Calculated properties

## (110)-oriented Ge1 Pb1 surface (F-43m), 9.1 Å film
PBE results
vacuum work function: 4.30 eV